Crystal, System, Theory, Remark, Shortest Cu–Cu bond [angstrom], Largest bond length d(Cu–Cu) [angstrom], Surface–adsorbate Cu–Mo bond length [angstrom]
pristine Cu(111), "surface Cu atom (bonded to 9 Cu, and to Mo of the adsorbate; 0.2 Å below the adsorbate-free surface's top heavy atom) beside intact adsorbed MoO2Cl2, coverage = 1.14/nm2", r²SCAN+rVV10, "partly dissociated, with a bond stretched by over 18%; at best metastable, as a reacted form is lower", 2.39, 2.65, 2.46